Simulation summary

r²SCAN with semicore states run on a-InZnO (In:Zn = 1:3), Zn atom (bonded to 3 O at 1.88 to 1.99 Å), defect-free, quenched sample 4 (remark: such values missed their lab check; a learned potential made the glass) finished: zinc-67 quadrupolar coupling C_Q = 50.0 MHz
DD-r²SCAN run on monoclinic IGZO (space group P2/m), W(In)-H(i) associate, with its cations ordered, on the In site with 6 O neighbours at a mean 2.19 Å, net spin 1 μB at charge +3 and 2 μB at charge +2 (remark: the pair isn't bound at some charges; such barriers missed their lab check, and real ones can be far lower) finished: electron capture barrier from Marcus theory (initial charge state +3) = 0.02 eV, Marcus barrier for valence-band hole capture by the +2 charge state = 0.89 eV
HSE06-D3(BJ)//r²SCAN+rVV10 run on amorphous Si3N4 (4.3 NH2 and 4.3 NH per nm²) with MoCl5 chemisorbed at a surface N-H site as N-MoCl4* after loss of HCl, reaction MoCl4* + H2 → MoHCl3* + HCl, 1.16 nm² cell (remark: not checked against measurements; its edge-sharing tetrahedra may be unusually reactive; one patch of a glass that a learned potential made; the precursor's own reaction is doubtful; the slab has a lower form) finished: ΔE‡ (from the adsorbed state) = 0.92 eV, TS energy relative to separated reactants = 0.83 eV, overall reaction energy, separated reactants to separated products = 0.80 eV, reaction energy between isolated reactants and isolated products, surface annealed = 0.48 eV
transition-state theory on ωB97M-V//r²SCAN+rVV10 run on amorphous SiO2 with 4.1 OH per nm², reaction WF6 → WF5* + F* (opening one of the surface's Si-O bonds), 1.45 nm² cell, gas at 10 Pa (remark: r2SCAN+rVV10 missed its lab check on sticking probabilities; one patch of a glass that a learned potential made; the slab has a lower form; with estimated vibrations) finished: log10 of the first-order rate constant for reaction of the adsorbed species, in s⁻¹, at 250 °C = 3.0
r²SCAN + T-matrix and Boltzmann transport run on 4H-silicon carbide (space group P63mc), Sn(Si), 4H polytype, hexagonal (h) Si site, neutral, averaged over directions (remark: this method missed its lab check) finished: lattice contribution to the thermal conductivity at room temperature with 1 × 10¹⁷ defects per cm³ = 424 W m⁻¹ K⁻¹, phonon thermal conductivity at room temperature and a defect density of 1 × 10¹⁸ cm⁻³ = 396 W m⁻¹ K⁻¹, 300 K lattice thermal conductivity at a defect density of 1E19 cm-3 = 308 W m⁻¹ K⁻¹, phononic thermal conductivity at room temperature with 1 × 10²⁰ defects per cubic centimeter = 168 W m⁻¹ K⁻¹
HSE06 on r²SCAN geometries run on a-InGaO (In:Ga = 1:1), In atom (neighbours O at 2.01, 2.11, 2.12, 2.20 and 2.57 Å; H at 2.21 Å; nearest metal In at 3.36 Å; 2.21 Å from the defect) at an O vacancy holding two H (charge +1; as H2; the missing O was bonded to 3 Ga; nearest metals Ga at 1.8 Å, Ga at 2.2 Å, Ga at 2.3 Å, Ga at 3.3 Å and In at 3.4 Å) (remark: not checked against measurements; a learned potential made the glass; it may ionize in a larger cell; this method's Ga and In couplings were 30 to 70% too small in two measured radicals; the isotropic part lacks core polarization; this form is never the stable one in HSE06) finished: isotropic ¹¹⁵In HFCC = 1318 MHz, ¹¹⁵In hyperfine coupling tensor principal component (smallest in magnitude) = 1278 MHz, ¹¹⁵In hyperfine coupling tensor principal component (intermediate in magnitude) = 1281 MHz, principal hyperfine parameter Aii of ¹¹⁵In (largest in magnitude) = 1394 MHz
transition-state theory on HSE06-D3(BJ)//r²SCAN+rVV10 run on amorphous Al2O3 with 7.2×10¹⁴ OH/cm², MoCl5 adsorbed, 1.11 nm² cell, gas at 10 Pa (remark: not checked against measurements; includes a rearrangement of the surface; one patch of a glass that a learned potential made; the reference surface relaxed to a lower form; the slab has a lower form) finished: log10 θeq of the intact molecule at 250 °C, neglecting reactions = 0.0
transition-state theory on optB88-vdW//r²SCAN+rVV10 run on clean W(110), reaction [CH3S]* + MoCl5 → Cl* + [CH3S]MoCl4* at a full inhibitor layer of methanethiol (bound by MeSH → CH3S* + ½ H2; 8.1 per nm²), 1.48 nm² cell, gas at 10 Pa (remark: not checked against measurements; a lower path may exist; each molecule is taken to wait as the bound ion; from a constrained structure, not a true saddle; with estimated vibrations) finished: log10 of the reactive sticking probability at 400 °C = -13.6
ωB97M-V//ωB97X-D3(BJ) run on reactant complex of the gas-phase ligand exchange WH2Cp2 + Al(CH3)3 → WH2(CH3)Cp + Al(CH3)2Cp, singlet (remark: not checked against measurements) finished: enthalpy change from the free reactants at 298 K = -71.4 kJ/mol
rev-vdW-DF2 run on the reaction Al(CH3)BrCl* → AlBrCl* + CH3* on Al/Sc-terminated Al3Sc(111) (remark: this method puts whole depositions too far uphill) finished: reaction energy for separately adsorbed reactants and products = 0.34 eV
LDA run on (Zn, Zr)-codoped w-AlN with Zn on 16.7% and Zr on 16.7% of cation sites, (0001) film at +1% biaxial strain, one quasi-random Al32Zn8Zr8N48 cell, single domain (remark: the same calculation in r2SCAN+rVV10 missed its lab check) finished: d33,f (clamped film, out-of-plane) = 11.45 pm/V
r²SCAN ΔSCF on r²SCAN+rVV10 geometries run on clean Ru(0001), N atom (in C8H24N4Ta; bonded to 2 C and Ta) of the adsorbed product of the step Ta(NMe2)5 → Ta(NMe2)4* + NMe2*, coverage 0.99 per nm² (remark: its lab check passed, but had no case like this; the product may have lower forms; the hole is probably overscreened in this small cell; a charge-transfer final state, so the main line may lie higher) finished: N 1s core-electron binding energy (CEBE) from EF on a scale anchored to one measured line = 398.23 eV
PBEsol on HSE06 geometries run on diamond cubic silicon (space group Fd-3m), Se(Si), charge +1, spin 1/2, about Td symmetry, nucleus: Si with 4 Si at 2.36 Å, 5.92 Å from the atom with the most spin, mean of 24 alike finished: local spin population from Voronoi analysis = 0.002 electrons
r²SCAN+rVV10//rev-vdW-DF2 run on SiF2 on the Si-terminated (111) surface of C54-phase TiSi2 (remark: the same calculation in rev-vdW-DF2 missed its lab check on binding energies) finished: Gibbs adsorption energy within the harmonic approximation at 200 °C and 10 Pa = -0.74 eV, Gibbs adsorption energy within the harmonic approximation at 300 °C and 10 Pa = -0.49 eV, Gibbs adsorption energy within the harmonic approximation at 400 °C and 10 Pa = -0.25 eV
PBEsol run on polar orthorhombic ZrO2 (space group 29) with a cation-site Ti fraction of 18.8%, stress-free, one quasi-random Zr26Ti6O64 cell, uniform polarization reversal with oxygen crossing the cation planes, through Pbcm (remark: the same calculation in r2SCAN+rVV10 missed its lab check; real films switch at far lower fields) finished: ideal coercive field from the steepest point of the switching energy profile, forward = 11.5 MV/cm, intrinsic switching field from the maximum slope of the energy path, backward = 11.6 MV/cm
HISS run on V_O in amorphous In-Ga-Zn-O (In:Ga:Zn = 2:1:3 at. ratio) (remark: a learned potential made the glass; not checked against measurements; leaves out sites that trap nothing; some of its traps are shallow in r2SCAN, and may ionise in a larger cell) finished: σ[ε(+2/0)], site-to-site = 0.40 eV, standard deviation over sites of the transition level ε(+2/0), including any exothermic hop at each charge = 0.32 eV, standard deviation among sites of the +2/0 charge transition level, both charge states confined to one site = 0.34 eV